Computed values

With RPBE, we obtain for V_O near the m-HfO2(001)/a-SiO2 interface (0.8 Å into the monoclinic HfO2 from interface 2, total charge 0, reaction: among the atoms of the O vacancy + H2, a step that forms Hf-H) (remark: one path at one site in one model; the start was held apart, and is no minimum; not checked against measurements) an IS energy referenced to the separated reactants, neutral site and gas-phase H2 of 0.34 eV.
Calculations on a regular Si-O bond near the interface of SiO2 on Si0.5Ge0.5(001) strained to Si (0.8 Å into the amorphous SiO2 from interface 1, total charge 0, reaction: Si-O + H2 → Si-H + H-O) with HSE06 (remark: one path at one site in one model; not checked against measurements) yield an IS energy referenced to the separated reactants, neutral site and gas-phase H2 of 0.03 eV, an E_TS relative to neutral site + H2(g) of 3.02 eV and an energy of the final state with respect to the neutral site plus free H2 of 2.30 eV.
Calculations on an O vacancy near the interface of SiO2 on the polar faces of GaN (1.2 Å into the amorphous SiO2 from interface 1, the Ga face, (0001), of GaN against SiO2, total charge 0, reaction: the O vacancy + H2 → 2 H on its cations) with HISS (remark: one path at one site in one model; not checked against measurements) yield an IS energy referenced to the separated reactants, neutral site and gas-phase H2 of -0.17 eV, an E_TS relative to neutral site + H2(g) of 1.38 eV and an energy of the final state with respect to the neutral site plus free H2 of -1.45 eV.
With HSE06, we obtain for a pristine Zr-O bond near the interface of a monoclinic ZrO2(001) layer on amorphous SiO2 (0.3 Å into the monoclinic ZrO2 from interface 1, total charge 0, reaction: Zr-O + H2 → Zr-H + H-O) (remark: one path at one site in one model; not checked against measurements) an IS energy referenced to the separated reactants, neutral site and gas-phase H2 of 0.08 eV, an E_TS relative to neutral site + H2(g) of 1.70 eV and an energy of the final state with respect to the neutral site plus free H2 of 1.11 eV.
With r2SCAN, we obtain for a regular Si-O bond near the interface of nitrided SiO2 on Si0.75Ge0.25(110) strained to Si (0.0 Å into the amorphous SiO2 from interface 1, total charge 0, reaction: among the atoms of Si-O + H2, a step that breaks H-H and forms Si-H and O-H) (remark: one path at one site in one model; not checked against measurements) an IS energy referenced to the separated reactants, neutral site and gas-phase H2 of 0.48 eV and an energy of the final state with respect to the neutral site plus free H2 of 1.73 eV.
Calculations on an O vacancy near the interface of HfO2 on Si(001) (6.5 Å into the amorphous HfO2 from interface 1, the upper (001) face of Si against HfO2, total charge 0, reaction: the O vacancy + H2 → 2 H on its cations) with r2SCAN (remark: one path at one site in one model; the start was held apart, and is no minimum; the H2 is bound to the site; not checked against measurements) yield an IS energy referenced to the separated reactants, neutral site and gas-phase H2 of 0.66 eV.